First-principles data

BaAuSn (space group Imm2), (100) surface, 7.4 Å film by PBEsol => work function 3.01 eV
hexagonal Sc₆MnAs₂(101̄0) surface (space group P6̄2m, No. 189), 18.7-Å-thick slab by HISS => work function 2.80 eV
NbCr₂Se₆, nanosheet by LDA => work function 5.45 eV
NbNi₂, (001) slab, ~11 Å thick, indexed on the ordered crystal's axes, outermost Nb replaced by Ti by HSE06 => work function 4.16 eV
tetragonal Sc₃NiZn₂(110) surface (space group P4/mmm, No. 123), 9.1-Å-thick slab by PBEsol => work function 3.73 eV
PdRhSe3 (space group R-3), (10-10) surface, 7.3 Å film by PBEsol => work function 5.07 eV
orthorhombic Y₂Rh₂In(010) surface (space group Immm, No. 71), 5.8-Å-thick slab by HSE06 => work function 3.60 eV
orthorhombic Ti₂CrCN₂(001) surface (space group Immm, No. 71), 13.3-Å-thick slab by HISS => work function 3.19 eV
Sc3RhCu2, (10-10) film, about 8 Å thick ({211} on the underlying cubic axes), with Au for the outermost Cu by PBEsol => work function 3.58 eV
hexagonal LaMn₃Ge₂(101̄0) surface (space group P6₃/mmc, No. 194), 3.5-Å-thick slab by HSE06 => work function 3.93 eV
Mn₂Ga₂Si, (0001) slab, ~10 Å thick, indexed on the ordered crystal's axes, outermost Ga replaced by Al by HSEsol (remark: doubtful) => work function 3.90 eV
rhombohedral TaNb₂WC₄(112̄0) surface (space group R3m, No. 160), 7.8-Å-thick slab by rev-vdW-DF2 => work function 4.39 eV
hexagonal TiPdGe(112̄0) surface (space group P6̄m2, No. 187), 6.4-Å-thick slab by LDA => work function 4.64 eV
MoRu₆, (001) slab, thickness ≈ 12 Å, indexed as {210} in the underlying cubic cell, Ni substituted for the outermost Ru by PBEsol => work function 4.62 eV
monoclinic Ti₄Ta₄W₃(110) surface (space group C2/m, No. 12), 13.4-Å-thick slab by r²SCAN+SOC => work function 4.35 eV
orthorhombic TiMoAl₂(010) surface (space group Imm2, No. 44), 10.5-Å-thick slab by HSE03 => work function 4.30 eV
MoAlSb, (100) slab, thickness ~9 Å, Ga replacing the outermost Al atoms by LDA => work function 4.45 eV
Au₄Ag₃In₂, (001) slab, ~8 Å thick, indexed on the ordered crystal's axes, outermost Ag replaced by Sn by HSE06 => work function 4.66 eV
MgIr2Sn2 (space group P-3m1), (10-10) surface, 11.6 Å film by r2SCAN => work function 4.64 eV
trigonal LiYbCu₂P₂(101̄0) surface (space group P3̄m1, No. 164), 6.8-Å-thick slab by PBEsol => work function 4.81 eV
tetragonal LaZr₂Ir₂(100) surface (space group I4/mmm, No. 139), 9.0-Å-thick slab by PBEsol => work function 3.64 eV
trigonal Ta₂WMoC₄(112̄0) surface (space group P3m1, No. 156), 7.4-Å-thick slab by r²SCAN+SOC => work function 4.30 eV
trigonal ScHfN(112̄0) surface (space group P3m1, No. 156), 6.4-Å-thick slab by optB88-vdW => work function 3.32 eV
cubic Mn₃Ir(111) surface (space group Pm3̄m, No. 221), 6.2-Å-thick slab by HSE06 (remark: doubtful: the run may have ended in a false, metastable or unconverged electronic or spin state) => work function 4.94 eV
cubic TiRuRhZn(110) surface (space group F4̄3m, No. 216), 6.4-Å-thick slab by LDA => work function 4.69 eV
tetragonal NiCu₃(100) surface (space group I4/mmm, No. 139), 5.3-Å-thick slab by r²SCAN+rVV10 => work function 4.81 eV
RhNi2Al3 (space group P4/mmm), (101) surface, 13.8 Å film by PBEsol => work function 4.38 eV
orthorhombic Ru₃Al₂B₂(100) surface (space group Cmmm, No. 65), 6.0-Å-thick slab by PBEsol => work function 4.20 eV
tetragonal NbWMo₃(110) surface (space group I4mm, No. 107), 6.7-Å-thick slab by PBEsol => work function 4.73 eV
orthorhombic HfPdGa₂(100) surface (space group Pnma, No. 62), 6.5-Å-thick slab by PBEsol (remark: doubtful) => work function 4.41 eV
tetragonal YTi₂Co₂(100) surface (space group I4/mmm, No. 139), 16.4-Å-thick slab by HSE06 => work function 3.60 eV
trigonal TiNi₃Zn₂(101̄0) surface (space group P3̄m1, No. 164), 7.1-Å-thick slab by PBEsol => work function 4.20 eV